compound & symmetry & case & lab value & theory & remark & result \\
\hline
MnPd4Cu4 & - & (110) film, about 11 Å thick (on the ordered crystal's own axes), with Au for the outermost Cu & - & PBEsol & - & work function 5.15 eV \\
ordered InTe$_{0.5}$Se$_{0.5}$ & Cm & 2D form, 1 layer & - & r²SCAN+D4 & - & conduction-band effective mass 0.38 m_0 \\
Sc$_{5}$Sb$_{4}$Te (001) & I4/m & 8.7 Å film & - & HSE06 & - & work function 3.71 eV \\
PdYAs & P31m & neutral vacancy on the Pd sublattice, 27-atom cell & - & r2SCAN & - & theoretical E$_{LUMO}$ − E$_{HOMO}$ 0.000 eV \\
TaHfSe & P4/nmm & neutral Se self-interstitial, 24-atom cell & - & HSE06+D3(BJ) & - & electronic DOS in a window of about ±0.4 eV centered on the Fermi energy 0.230 states/eV per atom \\
GaCsH$_{4}$ & Pnma & neutral vacancy on the Ga sublattice, 48-atom cell & - & TASK & - & total magnetic moment per cell 1 μ_B; maximum atom-resolved spin moment 0.015 μ_B \\
MnTiSb (010) & Pnma & 7.6 Å film & - & r2SCAN & doubtful & work function 4.07 eV \\
ordered In$_{0.5}$Al$_{0.5}$P & Cm & neutral vacancy on the In sublattice (site 3 of 3), 36-atom cell, from the pure elements & - & PBEsol & - & ΔE$_{f}$ 2.91 eV \\
Y$_{2}$Se$_{2}$Te & Immm & P-for-Te substitution, 1 in 7 & - & r2SCAN & - & ΔE$_{sub}$ 1.84 eV \\
CuZrGe & P4/nmm & - & - & BEEF-vdW & - & electronic DOS in a window of about ±0.2 eV centered on the Fermi energy 0.405 states/eV per atom \\
Cu$_{2}$EuSi$_{2}$ (100) & I4/mmm & 4.0 Å film & - & PBEsol & - & surface formation energy 1.51 J/m2 \\
GeS$_{2}$ & I-42d & - & GeS2 (phase not stated): band gap 3.4 eV & HSE06 & - & theoretical largest spacing between adjacent energy levels near the Fermi level 3.726 eV; theoretical E$_{LUMO}$ − E$_{HOMO}$ 3.726 eV \\